Computed values

When an ordered monolayer of the thiol C4H10S (R-SH → RS* + ½ H2, R = butyl) on adsorbate-free Cu(100) surface (4.51 molecules per nm², 2 per cell) is calculated with BEEF-vdW on rev-vdW-DF2 geometries (remark: not checked against measurements), the WF of the uncoated surface is 4.73 eV. We ran optB88-vdW on rev-vdW-DF2 geometries on an ordered monolayer of the carboxylic acid C13H23F3O2 (R-COOH → RCOO* + ½ H2, R = 12,12,12-trifluorododecyl) on adsorbate-free Ru(0001) surface (3.17 molecules per nm², 1 per cell) (remark: not checked against measurements; noisy by about 0.05 eV) and found that its WF of the uncoated surface is 5.32 eV. When an ordered monolayer of the phosphonic acid C2H7O3P (R-PO(OH)2 → RPO3H* + ½ H2, R = ethyl) on adsorbate-free Mo(110) surface (4.77 molecules per nm², 1 per cell) is calculated with optB88-vdW on rev-vdW-DF2 geometries (remark: not checked against measurements; noisy by about 0.05 eV), the WF of the uncoated surface is 4.85 eV. We ran rev-vdW-DF2 on an ordered monolayer of the thiol C18H38S (R-SH → RS* + ½ H2, R = octadecyl) on adsorbate-free Ag(111) surface (5.56 molecules per nm², 2 per cell) (remark: not checked against measurements) and found that its WF of the uncoated surface is 4.77 eV. When an ordered monolayer of the phosphonic acid C2H7O3P (R-PO(OH)2 → RPO3H* + ½ H2, R = ethyl) on adsorbate-free Co(0001) surface (4.76 molecules per nm², 1 per cell) is calculated with optB88-vdW on rev-vdW-DF2 geometries (remark: not checked against measurements; noisy by about 0.05 eV), the WF of the uncoated surface is 5.24 eV. We ran optB88-vdW on rev-vdW-DF2 geometries on an ordered monolayer of the carboxylic acid C19H38O2 (R-COOH → RCOO* + ½ H2, R = octadecyl) on bare Au(111) (5.49 molecules per nm², 2 per cell) (remark: not checked against measurements; noisy by about 0.05 eV; without the herringbone reconstruction) and found that its WF of the uncoated surface is 5.49 eV. We ran optB88-vdW on rev-vdW-DF2 geometries on an ordered monolayer of the phosphonic acid C12H27O3P (R-PO(OH)2 → RPO3* + H2, R = dodecyl) on bare W(110) (4.04 molecules per nm², 2 per cell) (remark: not checked against measurements; noisy by about 0.05 eV) and found that its WF of the uncoated surface is 5.07 eV. When an ordered monolayer of the phosphonic acid C8H19O3P (R-PO(OH)2 → RPO3* + H2, R = octyl) on bare (100) surface of TiN (3.74 molecules per nm², 1 per cell) is calculated with optB88-vdW on rev-vdW-DF2 geometries (remark: not checked against measurements; noisy by about 0.05 eV), the WF of the uncoated surface is 3.20 eV. When an ordered monolayer of the thiol C4H10S (R-SH → RS* + ½ H2, R = butyl) on bare Ta(110) (5.21 molecules per nm², 2 per cell) is calculated with optB88-vdW on rev-vdW-DF2 geometries (remark: not checked against measurements; noisy by about 0.05 eV), the WF of the uncoated surface is 4.99 eV. We ran r2SCAN+rVV10 on rev-vdW-DF2 geometries on an ordered monolayer of the thiol C12H26S (R-SH → RS* + ½ H2, R = dodecyl) on adsorbate-free Ir(111) surface (4.49 molecules per nm², 2 per cell) (remark: not checked against measurements) and found that its WF of the uncoated surface is 5.64 eV.